Within LDA, Sc2Ru3Co (R-3m) is found to have a bulk modulus of 214 GPa.

TiGa3 (Pm-3m) was studied in HSE06, where its bulk modulus equals 103 GPa.